Calculated properties

## Ca3(AsO4)2 (space group R-3m)
r2SCAN meta-GGA results
energy separation between the two highest valence bands: 0.00 eV

## Ag2GeF7 (space group C2/c, #15)
r2SCAN meta-GGA results
conduction-band effective mass: 49.00 m₀

## Sr2Au4SnGe3 (space group P-4m2)
r2SCAN meta-GGA results
cell volume per atom: 22 Å³ per atom

## Ba6As2NSe (space group P2_1/c, #14)
r2SCAN+rVV10 results
magnetic polarization J: 0.032 T
spin polarization at the Fermi level: 86 %

## L12 ScPd3 (space group Pm-3m, #221)
r2SCAN meta-GGA results
nearest-neighbour Sc–Pd distance: 2.81 Å

## LaMgCdGe2 (space group I-4m2, #119)
r2SCAN meta-GGA results
theoretical band gap: 0.0 eV

## CuP2TeO8 (space group P2_1/m, #11)
r2SCAN+U results
EFG V_zz (Cu): -15.4 ×10²¹ V/m²
asymmetry parameter of the electric field gradient at Cu: 0.36
absolute value of the nuclear quadrupole coupling constant of copper: 81.9 MHz
highest Cu NQR frequency: 41.8 MHz
EFG V_zz (Te): -41.5 ×10²¹ V/m²
asymmetry parameter of the electric field gradient at Te: 0.24

## Pd8SnSi2 (space group C2/m, #12)
r2SCAN meta-GGA results
bandgap calculated with spin–orbit coupling (SOC): 0.00 eV

## C8H8BrNOTe (space group C2/c, #15)
r2SCAN+rVV10 results
4p orbital population per Br atom (occupied states): 5.4
normalized first moment of the occupied Br 4p projected density of states about the VBM: -1.61 eV

## GaTeBr (space group Cmc2_1, #36)
r2SCAN+rVV10 shifted to the HSE06 gap results
RI at 589 nm (along a): 2.83
refractive index n_b at 589 nm: 2.52
c-axis refractive index at 589 nm: 2.72

## LaCeCu2O2Se2 (space group P4mm, #99)
r2SCAN meta-GGA results
conduction-band effective mass: 1.30 m₀

## Fe2Sb (space group I4/mmm)
r2SCAN meta-GGA results
⟨q_Bader⟩(Fe): 0.19 e
⟨q_Bader⟩(Sb): -0.38 e

## La3N2Cl (space group P6_3/mmc, #194)
r2SCAN meta-GGA results
⟨q_Bader⟩(La): 1.51 e
⟨q_Bader⟩(N): -1.84 e
⟨q_Bader⟩(Cl): -0.86 e

## Mg2Sn2Bi (space group P21/m)
r2SCAN+rVV10 results
absorptive part of the interband relative permittivity at 0.5 eV: 136
absorptive part of the interband relative permittivity at 0.75 eV: 90
absorptive part of the interband relative permittivity at 1 eV: 46
absorptive part of the interband relative permittivity at 1.25 eV: 24
absorptive part of the interband relative permittivity at 1.5 eV: 15
absorptive part of the interband relative permittivity at 2 eV: 7.7

## high-pressure UO3
r2SCAN shifted to the HSE06 gap with spin–orbit coupling results
refractive index in the long-wavelength limit: 2.27
electronic part of the relative permittivity (ε_el): 5.14
refractive index n (λ = 589 nm): 2.37
birefringence in the long-wavelength limit: 0.131
birefringence at 589 nm: 0.117
Abbe number V_d: 16

## CaMgOS (space group Pca2_1, #29)
r2SCAN meta-GGA results
elastic constant C11: 121 GPa
elastic constant C12: 49.0 GPa
elastic constant C13: 35.6 GPa
elastic constant C22: 143 GPa
elastic constant C23: 41.7 GPa
elastic constant C33: 172 GPa

## Ti2NiOsSb2 (space group I-42d, #122)
r2SCAN meta-GGA results
heat of formation: -0.6 eV/atom

## LaNdH2I4 (space group P-6m2, #187)
r2SCAN+rVV10 shifted to the HSE06 gap results
refractive index at 589 nm (E ⊥ c): 2.35
c-axis refractive index at 589 nm: 2.32

## VIrGe (space group P-6m2)
r2SCAN meta-GGA results
plasma energy ħω_p: 4.15 eV
v_F,rms: 3.97 ×10⁵ m/s
ρ_0 × λ: 12.8 ×10⁻¹⁶ Ω m²
ω_p,min: 2.93 eV
maximum plasma frequency: 4.64 eV
figure of merit ρλ along the optimal transport axis: 10.3 ×10⁻¹⁶ Ω m²

## HfZr2Ir (space group I-42m, #121)
r2SCAN meta-GGA results
g(E_F): 0.96 per eV per atom

## NaNpO2(OH)2 (space group P212121)
r2SCAN shifted to the HSE06 gap results
refractive index in the long-wavelength limit: 1.79
electronic part of the relative permittivity (ε_el): 3.22
refractive index n (λ = 589 nm): 1.82
birefringence in the long-wavelength limit: 0.215
birefringence at 589 nm: 0.219
Abbe number V_d: 40

## half-Heusler YPdSb
r2SCAN meta-GGA results
cell volume per atom: 24 Å³ per atom

## MgZrAg2 (space group P4/mmm)
r2SCAN meta-GGA results
unscreened Drude plasma energy: 6.01 eV
minimum unscreened plasma energy over polarizations: 5.21 eV
lowest plasmon energy ħω_pl: 11.35 eV
−ε′/ε″ (633 nm): 0.50
solar energy absorption of an opaque layer: 35 %
visible light transmittance of a 10 nm film: 44 %

## SnGeVO6 (space group P4_2nm, #102)
r2SCAN+U shifted to the HSE06 gap results
refractive index in the long-wavelength limit: 2.15
electronic part of the relative permittivity (ε_el): 4.62
refractive index n (λ = 589 nm): 2.22
birefringence in the long-wavelength limit: 0.096
birefringence at 589 nm: 0.100
Abbe number V_d: 21

## Cr2MnRu (space group P4mm, #99)
r2SCAN meta-GGA results
lightness in the CIE L*a*b* color space: 80
CIELAB a*: -3
colour coordinate b*: -2
colour coordinate C* (CIELAB): 3

## Cu3Au8 (space group C2/m)
r2SCAN meta-GGA results
nearest-neighbour Cu–Au distance: 2.72 Å

## MnCoNiIn (space group F-43m, #216)
r2SCAN meta-GGA results
magnetic polarization J: 1.13 T
spin polarization at the Fermi level: 22 %

## La6PtCl11 (space group C2/m, #12)
r2SCAN+rVV10 results
electron mass 4° off the c-axis: 0.98 m₀
electron eff. mass (4° off the (100) normal): 6.2 m₀
b-axis electron effective mass: 8.1 m₀

## Sc3SnN (space group Cmmm, #65)
r2SCAN meta-GGA results
modulus of elasticity in shear: 71.1 GPa
modulus of elasticity: 174 GPa
Poisson ratio: 0.22
density ρ: 4.94 g cm⁻³
bulk modulus (K): 105 GPa
universal elastic anisotropy index: 0.25

## Ba3Ge2Bi (space group Pmc21)
r2SCAN meta-GGA results
cell volume per atom: 38 Å³ per atom

## NaMnInCl6 (space group P4_2nm, #102)
r2SCAN+U+rVV10 results
magnetization M: 0.0 μ_B/atom

## Y2Sc4C3S3 (space group C2/c, #15)
r2SCAN meta-GGA results
4d orbital population per Y atom (occupied states): 1.9
3d orbital population per Sc atom (occupied states): 1.6
2p orbital population per C atom (occupied states): 3.5
normalized first moment of the occupied C 2p projected density of states about the VBM: -1.39 eV
3p orbital population per S atom (occupied states): 4.8
normalized first moment of the occupied S 3p projected density of states about the VBM: -3.56 eV